DFT results

Task: estimate the PBEsol result for Cs2Te3 (space group #36) (+1.5% shear strain between [100] and [010]).
Answer: m_e* 0.56 m0

Task: estimate the LDA result for Fe3NiO4 (space group #47) (+2% biaxial strain in the (001) plane) (remark: doubtful).
Answer: magnetic moment 1.71 μB per atom

Q: What does PBE give for ordered Sn1.5Ge1.5N4 (space group #6) (+2.25% biaxial strain in the (100) plane)?
A: The longest Sn bond length in the first coordination shell is 2.115 Å and the lattice strain Δd/d_0 of the (100) planes is -2.308 %.

Q: What does PBEsol give for gamma-silver sulfoiodide?
A: The hole conductivity effective mass (directional harmonic mean) is 0.963 m0.

Task: estimate the PET-OMat-S (machine-learned potential) result for Ti3Te4 (space group C2/m) (-0.5% biaxial strain in the (001) plane).
Answer: strain energy per atom 0.354 meV/atom and mean biaxial stress (tension positive) -0.467 GPa

Task: estimate the PBEsol result for CaCoSi2O6 (space group #15) (+1% uniaxial strain along [010]).
Answer: magnetic moment 0.30 μB per atom

Task: estimate the HSE06@PBE result for ordered Cd0.5Zn0.5Te (space group #160) (-4.5% biaxial strain in the (0001) plane, other dimensions held).
Answer: calculated energy band gap 1.77 eV

Q: What does PBE give for TaVO4 (space group #113)?
A: The magnetic moment is 0.33 μB per atom.